1. beta-Ga₂O₃(010) bearing 5.8 terminal OH/nm² and 5.8 bridging OH/nm², etch step *Ga + *OH + HF(g) + HF(g) → *Ga-F + HF(g) + H2O(g) (HF turning OH into H2O, with a second HF as the proton's relay), lateral cell size: 1.37 nm²: rev-vdW-DF2//r2SCAN+rVV10 (remark: not checked against measurements; a better way to the gas may need less) E_des (both gaseous products together) 1.90 eV